Calculated properties

SnSi3 [R3m], Sb_Si defect (next to 3 Si and 1 Sn), 1 out of 21
functional: DFT-PBEsol
substitution energy: 0.44 eV

Mo6PtAl [Pm-3], Si_Al defect, 1 out of 4
functional: PET-OMAD-S (machine-learned potential)
substitution energy: -0.51 eV

ZrHfS3Se [P3m1], Cl substituting for Se, 1 in 4
functional: PBE+D3(BJ)
substitution energy: -0.82 eV

hexagonal-diamond germanium, Al_Ge defect, 1 out of 36
functional: DFT-PBEsol
substitution energy: 0.28 eV

PtPdSi2 [P21/m], Cd substituting for Pd, under -3% of biaxial strain in the (010) plane (on the ordered crystal's own axes), 1 in 8
functional: DFT-r2SCAN
remark: doubtful: it includes the strain energy of another functional's geometry
substitution energy: 3.08 eV

MgCu2-type ScNi2, Al_Ni defect, 1 out of 16
functional: MACE-MPA-0 (machine-learned potential)
substitution energy: -0.33 eV

GaSe (gallium(II) selenide), As_Se defect in a sheet, 1 out of 18
functional: MACE-MPA-0 (machine-learned potential)
substitution energy: 1.29 eV

Ta2Se [P4/nmm], Nb substituting for Ta (8-fold site), 1 in 16
functional: vdW-DF-C09
remark: doubtful: it includes the strain energy of another functional's geometry
substitution energy: -0.27 eV

Ti2NbCN2 [P3m1], Se_C defect, 1 out of 4
functional: PET-OMAD-S (machine-learned potential)
substitution energy: 2.62 eV

SrCd2PAs [P4mm], Ga_Cd defect, 1 out of 12
functional: DFT-r2SCAN
substitution energy: 0.67 eV

WMoS3Se [Cm], Fe_Mo defect (next to 5 S and 1 Se), 1 out of 4
functional: r2SCAN+rVV10
remark: doubtful: it includes the strain energy of another functional's geometry
substitution energy: 3.13 eV

Mg3Zn5O8 [Imm2], Bi_Mg defect (site 2 of 3), 1 out of 6
functional: PBE+D3(BJ)
substitution energy: 5.42 eV

In3Ga2AlSb6 [P3m1], Sn_In defect (site 3 of 3), 1 out of 9
functional: PBE+D3(BJ)
remark: doubtful: it includes the strain energy of another functional's geometry
substitution energy: 0.50 eV

Cd2TiSnO6 [R3], In_Cd defect (site 1 of 2), 1 out of 8
functional: PET-OMAD-S (machine-learned potential)
substitution energy: -0.65 eV

enargite Cu3AsS4, Si_As defect, 1 out of 4
functional: DFT-PBE
substitution energy: -1.90 eV

M'-YTaO4 [P2/c], Cl substituting for O (4-fold site), 1 in 16
functional: WC
remark: doubtful: it includes the strain energy of another functional's geometry
substitution energy: 5.68 eV

HfSiO4 [F-43m], Al substituting for Hf, 1 in 4
functional: SevenNet-0 (machine-learned potential)
substitution energy: 3.24 eV

tungstenite (tungsten disulphide) [P63/mmc], P_S defect, doped at 1 in 16, biaxially strained by +2% in the (0001) plane
functional: vdW-DF-C09
substitution energy: 1.87 eV

HfTa2C3 [I4/mmm], Mn_Hf defect, 1 out of 5
functional: WC
remark: doubtful: it includes the strain energy of another functional's geometry
substitution energy: 3.42 eV

In3GaSe3S [P3m1], As substituting for S, 1 in 4
functional: SevenNet-l3i5+D3(BJ) (machine-learned potential)
substitution energy: 1.68 eV

Mg2ZnS3 [Immm], Ag_Zn defect, 1 out of 5
functional: MACE-MPA-0 (machine-learned potential)
substitution energy: 1.36 eV

GeSi2N4 [Pm], Al substituting for Ge (site 1 of 2), 1 in 4
functional: DFT (LDA)
remark: doubtful: it includes the strain energy of another functional's geometry
substitution energy: -1.49 eV

α-trisilicon tetranitride [P31c], C_N defect (site 2 of 4), 1 out of 16
functional: PBEsol+D3(BJ)
remark: doubtful: it includes the strain energy of another functional's geometry
substitution energy: 3.92 eV

TaSnSe4 [P-3m1], As_Se defect (next to 3 Sn), 1 out of 16
functional: DFT (LDA)
remark: doubtful: it includes the strain energy of another functional's geometry
substitution energy: 1.21 eV